Simulation summary

The (11-20) surface of Zr2Co2PSb (R3m) (4.2 Å film) was studied in PBEsol (remark: doubtful: it includes the strain energy of another functional's geometry), where its E_surf equals 2.0 J m-2. A (010)-oriented surface of HfTi3N4 (C2/m) (t_film = 4.6 Å) was studied in PBEsol, where its E_surf equals 3.1 J m-2. Within MACE-MPA-0 (machine-learned potential), a (0001)-oriented surface of hexagonal Gd2O3 (P-3m1) (t_film = 5.8 Å) is found to have an E_surf of 0.8 J m-2. A (110)-oriented surface of Ti2CN (P4/mmm) (t_film = 4.2 Å) was studied in LDA (remark: doubtful: it includes the strain energy of another functional's geometry), where its E_surf equals 2.0 J m-2. In experiments on Ni (Fm-3m), the mean surface energy is 1.82 J/m². Within PBEsol, the (001) surface of Ni (Fm-3m) (5.2 Å film) is found to have an E_surf of 2.7 J m-2. The (0001) surface of NbCo3 (P63/mmc) (4.1 Å film) was studied in RPBE (remark: doubtful: it includes the strain energy of another functional's geometry), where its E_surf equals 2.4 J m-2. Within r2SCAN, a (10-10)-oriented surface of Cd2SSe (P63mc) (t_film = 11.0 Å) is found to have an E_surf of 0.4 J m-2. Within r2SCAN, the (010) surface of SrCaCd4Sb4 (C2/m) (9.4 Å film) (remark: doubtful: it includes the strain energy of another functional's geometry) is found to have an E_surf of 0.5 J m-2. Within r2SCAN, a (11-20)-oriented surface of HgZnSeTe (R3m) (t_film = 4.3 Å) (remark: doubtful: it includes the strain energy of another functional's geometry) is found to have an E_surf of 0.2 J m-2. A (100)-oriented surface of naumannite (Ag2Se) (t_film = 4.5 Å) was studied in PBEsol, where its E_surf equals 0.3 J m-2. Within optB88-vdW, a (001)-oriented surface of Ta3Ge4Si2 (C2) (t_film = 6.7 Å) (remark: doubtful: it includes the strain energy of another functional's geometry) is found to have an E_surf of 2.1 J m-2. The (100) surface of PtPdGeSi (Pmn21) (7.2 Å film) was studied in optB86b-vdW (remark: doubtful: it includes the strain energy of another functional's geometry), where its E_surf equals 1.6 J m-2. Experimentally, Nb (Im-3m) has a mean surface energy of 2.1 J/m² (high temperature, printed temperature unit doubtful). Within PBE, a (110)-oriented surface of Nb (t_film = 9.3 Å) is found to have an E_surf of 2.1 J m-2. The (11-20) surface of CSi3 (P3m1) (10.1 Å film) was studied in PET-OMAD-S (machine-learned potential), where its E_surf equals 0.7 J m-2. A (11-20)-oriented surface of MgSiN2 (R-3m) (t_film = 4.2 Å) was studied in PBE (remark: doubtful: it includes the strain energy of another functional's geometry), where its E_surf equals 2.6 J m-2. A (010)-oriented surface of Co4HfZrSi4 (C2/m) (t_film = 3.7 Å) was studied in WC (remark: doubtful: it includes the strain energy of another functional's geometry), where its E_surf equals 2.7 J m-2. Within PBE+D3(BJ), the (0001) surface of InCu3O2 (R-3m) (13.1 Å film) (remark: doubtful: it includes the strain energy of another functional's geometry) is found to have an E_surf of 0.3 J m-2. Within MEAM (force field), the (001) surface of rock-salt TiN (Fm-3m) (12.7 Å film) is found to have an E_surf of 1.3 J m-2. Within MACE-MPA-0 (machine-learned potential), a (100)-oriented surface of CaNi2As2 (I4/mmm) (t_film = 8.2 Å) is found to have an E_surf of 0.9 J m-2. Within PBE, the (010) surface of Al3PAsSb (Imm2) (4.1 Å film) is found to have an E_surf of 0.5 J m-2. The (010) surface of HfZrO4 (P21/m) (7.1 Å film) was studied in LDA (remark: doubtful: it includes the strain energy of another functional's geometry), where its E_surf equals 1.7 J m-2. Within EAM (force field), a (101)-oriented surface of AgAu (P4/mmm) (t_film = 11.7 Å) is found to have an E_surf of 1.0 J m-2. The (11-20) surface of GePbCSn (R3m) (8.1 Å film) was studied in PBE+D3(BJ), where its E_surf equals 0.8 J m-2. A (100)-oriented surface of HfGeO4 (I-4m2) (t_film = 5.7 Å) was studied in PBE (remark: doubtful: it includes the strain energy of another functional's geometry), where its E_surf equals 0.8 J m-2. Within PBEsol, the (110) surface of HfTiSi4 (F222) (4.3 Å film) (remark: doubtful: it includes the strain energy of another functional's geometry) is found to have an E_surf of 2.1 J m-2. Within CHGNet 0.3.0 (machine-learned potential), a (110)-oriented surface of NaC (I41/acd) (t_film = 11.8 Å) is found to have an E_surf of 0.3 J m-2. Within r2SCAN, the (010) surface of BaAu2PbO4 (C2/m) (3.8 Å film) (remark: doubtful: it includes the strain energy of another functional's geometry) is found to have an E_surf of 0.4 J m-2. Measurements on SiO2 (amorphous) find a mean surface energy of 0.27 J/m² (surface enthalpy). Within LDA, a (110)-oriented surface of orthorhombic tridymite (SiO2) (C2221) (t_film = 4.4 Å) (remark: doubtful: it includes the strain energy of another functional's geometry) is found to have an E_surf of 0.7 J m-2. Within PBEsol, a (010)-oriented surface of Sc3AlN4 (C2/m) (t_film = 6.2 Å) is found to have an E_surf of 2.6 J m-2. Within PET-MAD-S 1.6 (machine-learned potential), a (11-20)-oriented surface of Pb3C2Ge (P3m1) (t_film = 4.0 Å) is found to have an E_surf of 0.6 J m-2. Within RPBE, a (0001)-oriented surface of Cu2ZrP2 (P-3m1) (t_film = 6.1 Å) (remark: doubtful: it includes the strain energy of another functional's geometry) is found to have an E_surf of 0.5 J m-2. A (110)-oriented surface of AlN (F-43m) (t_film = 4.7 Å) was studied in PBE, where its E_surf equals 2.3 J m-2.